crystal & space group & system & functional & remark & calculated VBM–CBM gap [eV] \\
\hline
NbNi2 & Cmcm & - & vdW-DF-C09 & - & 0.0 \\
GaPOS$_{3}$ & P1, #1 & uniaxially strained by +2.4% along [001] & evGW@r²SCAN & - & 5.4 \\
intermetallic CuAgIn$_{4}$ & P4/mmm, #123 & - & r²SCAN-L & - & 0.0 \\
indium aluminum antimonide (In$_{2}$AlSb$_{3}$) & C222$_{1}$, #20 & - & optB86b-vdW & doubtful: the gap is so narrow that the bands may be crossed or inverted & 0.1 \\
Zn$_{6}$S$_{2}$TeSe$_{3}$ & P1, #1 & uniaxially strained by +1.5% along [001] & DD-RSH-CAM & - & 2.9 \\
cesium palladium telluride (Cs$_{2}$PdTe$_{2}$) & Immm, #71 & - & r2SCAN & - & 1.0 \\
intermetallic Ir$_{2}$TiGa & Fm$\bar{3}$m, #225 & - & rSCAN & - & 0.0 \\
Al$_{2}$PBi & I$\bar{4}$2d, #122 & uniaxially strained by +1.5% along [001] & HSE06 & - & 1.6 \\
Cs$_{2}$GeP$_{2}$ & Ibam, #72 & under biaxial strain of -1.2% in the (100) plane & HSE06 & - & 1.9 \\
Sn$_{2}$HfSiO$_{6}$ & R3, #146 & - & optB86b-vdW & - & 2.1 \\
intermetallic Ca$_{4}$CuZn & P4/mmm, #123 & using the Ca$_{4}$AuZn cell parameters & HSE06 & - & 0.0 \\
B$_{7}$N$_{2}$P$_{4}$As & R3m, #160 & - & HSE06 & - & 1.4 \\